Task: estimate the PW6B95-D3(BJ)//ωB97X-D3(BJ) result for the reactant complex of the gas-phase silylation RuF5 + SiH2Cl2 → Ru(SiHCl2)F4 + HF (quartet) (remark: not checked against measurements).
Answer: enthalpy relative to the separated reactants at 298 K -83.8 kJ mol⁻¹

Q: What does ωB97M-V/C-PCM//B3LYP-D4 give for the reaction of H<sub>3</sub>PO<sub>4</sub> with Si(OH)<sub>3</sub>–OSi(OSiH<sub>3</sub>)<sub>3</sub> (model compound for SiO<sub>2</sub>) that cleaves the Si–O linkage in aqueous solution (3 further explicit waters, etchant at 1 mol/L, associative path) (remark: this method missed its lab check)?
A: The Δ‡G at 25 °C (greatest increase from the reactants or any preceding local minimum) is 62.4 kJ mol⁻¹ and the log10 of the reaction rate per bond in 1/s from the Eyring equation at 25 °C with 1 M etchant is 1.9.

Task: estimate the rev-vdW-DF2 result for the reaction Sc(Me-amd)3* + H* → Sc(Me-amd)2* + HMe-amd* on Al/Sc-terminated Al3Sc(111) precovered with 6.9 H per nm² (2.03 nm² cell, HMe-amd: N,N'-dimethylacetamidine, Me-amd: N,N'-dimethylacetamidinate) (remark: this method missed its lab check on clean surfaces' barriers; the search may have missed a lower arrangement of the layer; the barrier may be too low, as DFT didn't follow the whole path; a lower path may have been missed; only an estimate, as no saddle converged).
Answer: ΔE‡ from the separately adsorbed reactants 1.27 eV

Task: estimate the DFT-r2SCAN result for a native N interstitial adjacent to a B-for-Ga substitution in GaN (charge 0, Cs symmetry, local vibrational mode: the 3rd highest of 10).
Answer: Δω<sub>harm</sub> (¹⁴N → ¹⁵N at the defect N) -4.1 cm⁻¹, isotopic shift Δν in the harmonic approximation (¹⁰B relative to ¹¹B at the B atom of the defect) 11.1 cm⁻¹ and harmonic wavenumber shift Δν for ¹⁵N-for-¹⁴N substitution at one nitrogen atom 1.66 Å from the defect's boron -5.7 cm⁻¹

Task: estimate the harmonic transition-state theory on rev-vdW-DF2 result for SiH<sub>3</sub>Cl* → SiH<sub>3</sub>* + Cl* on Si-terminated PtSi(011) (b < a < c) with 15.8 Si nm⁻² preadsorbed (1.58 nm² cell) (remark: this method missed its lab check on clean surfaces' barriers; the search may have missed a lower arrangement of the layer).
Answer: log10 of the forward rate coefficient in s⁻¹ at 200 °C 6.6, log10 of the forward rate coefficient in s⁻¹ at 300 °C 7.4, log10 of the forward rate coefficient in s⁻¹ at 400 °C 8.0 and log10 of the fraction of gas-phase collisions with the surface that lead to reaction at 300 °C -4.5

Q: What does binary-encounter-Bethe (BEB) theory on G0W0 levels//ωB97X-D3(BJ) give for gaseous Rh(hfac)(CO)2 (name: dicarbonyl(hexafluoroacetylacetonato)rhodium) (remark: not checked against measurements)?
A: The rate coefficient for ionization by electron impact (Maxwell–Boltzmann distribution, k_BT_e = 2 eV) is 4.8e-16 m³/s, the rate coefficient for ionization by electron impact (Maxwell–Boltzmann distribution, k_BT_e = 3 eV) is 3.8e-15 m³/s, the rate coefficient for ionization by electron impact (Maxwell–Boltzmann distribution, k_BT_e = 5 eV) is 2.6e-14 m³/s and the rate coefficient for ionization by electron impact (Maxwell–Boltzmann distribution, k_BT_e = 10 eV) is 1.6e-13 m³/s.

Q: What does harmonic transition-state theory on optB88-vdW//rev-vdW-DF2 give for dissociation of adsorbed TaI<sub>5</sub> into TaI<sub>4</sub>* and I* on Si-terminated TaSi<sub>2</sub>(10-12) bearing 3.9 N(CH<sub>3</sub>)<sub>2</sub> per nm² (1.53 nm² cell) (remark: the same calculation in rev-vdW-DF2 missed its lab check on clean surfaces' barriers; an adsorbed state may be short-lived; it may split as it lands; the surface itself rearranges; may be too fast, as any rise to the separated fragments isn't counted)?
A: The log10 of the forward rate coefficient in s⁻¹ at 200 °C is 7.3, the log10 of the forward rate coefficient in s⁻¹ at 300 °C is 8.3 and the log10 of the forward rate coefficient in s⁻¹ at 400 °C is 8.9.

Task: estimate the HSE06-D3(BJ)//r2SCAN+rVV10 result for the reaction OH* + MeOH → OMe* + H2O (surface group's replacement) on amorphous InGaZnO4 with 6.9 OH per nm² (1.16 nm² cell) (remark: not checked against measurements; one patch of a glass that a learned potential made).
Answer: ΔE<sub>ads</sub> of the pre-reaction complex (negative when bound) -0.90 eV, reaction energy after byproduct desorption, relative to the separated reactants 0.02 eV, energy of the separated products relative to the separated reactants for the best site identified -0.05 eV, net energy change for adsorption plus surface reaction, starting from separated reactants and excluding product desorption -0.60 eV and desorption energy of the gas-phase product 0.62 eV

Task: estimate the DFT-HSE06 result for an O vacancy with added H near the interface of SiO2 on Si0.75Ge0.25(110) strained to Si (0.3 Å into the amorphous SiO2 from interface 1) (remark: one site in one model; this method missed its lab check).
Answer: isotropic part of the 29Si hyperfine tensor at the atom with the largest spin, charge state 0 -316.1 MHz

Q: What does HSE06-D3(BJ)//r2SCAN+rVV10 give for the reaction B2H6(g) → BH3* + BH3* (dissociative adsorption; the two halves go to opposite ends of two neighbouring dimers) at whichever two nearby dimer atoms give the lowest path (bare Si and bare Si) on clean Si(001) 2×1 (2.36 nm² cell) (remark: not checked against measurements)?
A: The energy of the product relative to the separated reactants is -1.31 eV.

Task: estimate the r2SCAN+rVV10 result for the reaction Zn-O + CH3OH → Zn-OCH3 + H-O of one molecule with one Zn-O bond in Zn<sub>2</sub>SiO<sub>4</sub> in non-crystalline form (at one 2.11 Å bond picked as typical, with the attacked Zn bonded to 4 O, and the leaving O to 1 Si and 3 Zn at angles of 83°, 85° and 125° to the bond, at the transition state) (remark: a learned potential made the glass; other bonds change too; a higher saddle may lie on the way).
Answer: magnitude of the imaginary frequency with all other glass atoms fixed 143 cm⁻¹, interatomic distance from the attacked Zn center to the leaving-group O 2.82 Å, Zn–O distance (attacked atom to the molecule's O) 2.05 Å, separation of the migrating hydrogen from the molecule-derived oxygen 1.27 Å and d(O_leaving–H_transferred) 1.13 Å

Q: What does HSE06 on r2SCAN geometries give for an In atom (bonded to 6 O; to 5 O without the defect; 2.49 Å from the defect) at interstitial H (charge +1; as a hydroxyl; nearest metals Ga at 2.4 Å, In at 2.5 Å, In at 2.5 Å, Zn at 2.7 Å and Ga at 2.9 Å) in amorphous In-Ga-Zn oxide (In:Ga:Zn = 1:3:2) (remark: such values missed their lab check, which had only other elements; a learned potential made the glass)?
A: The ¹¹⁵In quadrupolar coupling constant C_Q is -203 MHz.

Q: What does r2SCAN+rVV10 on rev-vdW-DF2 geometries give for an ordered monolayer of the phosphonic acid C12H11O3P (R-PO(OH)2 → RPO3H* + ½ H2, R = biphenyl-4-yl) on clean Pt(111) (remark: this kind of calculation missed its lab check; at one density or more, includes a rearrangement of the surface)?
A: The most stable coverage by energy per molecule (among 3.75, 4.28 and 5) is 4.28 molecules/nm².

Task: estimate the RPBE on r2SCAN geometries result for K migration by the vacancy mechanism in Ta (space group Im-3m) (on Ta's site, paired with a vacancy of Ta) (remark: the same calculation in r2SCAN missed its lab check on differences between solutes; may not be converged with the cell's size).
Answer: activation energy of diffusion with equilibrium vacancies 2.71 eV and activation energy of diffusion at a fixed vacancy concentration -0.24 eV

Q: What does DFT-r2SCAN give for an additional gold atom in the amorphous Ni<sub>55</sub>W<sub>45</sub> matrix (relaxed from the largest voids, mean over sites) (remark: a learned potential made the glass)?
A: The net Bader charge on Au at the saddle point of the lowest-barrier jump is -0.80 e, the volume of the Bader basin of Au at the easiest hop's saddle is 17.9 Å^3, the local magnetic moment of Au at the transition state of the lowest-barrier jump is 0 μ_B and the distance from Au to its nearest atom at the easiest hop's saddle is 2.41 Å.

Task: estimate the harmonic transition-state theory on RPBE//rev-vdW-DF2 result for the elementary step HCOOH* → CHOH* + O* on C<sub>6</sub>H<sub>6</sub>-covered Mo(110) with 1.7 preadsorbed C<sub>6</sub>H<sub>6</sub> per nm² (1.75 nm² cell) (remark: the barrier may be too high, as the path starts above the reactants' lowest state; any barrier to entering the layer is left out).
Answer: log10 of the reactive sticking probability at 300 °C, assuming no blocking by the layer -2.6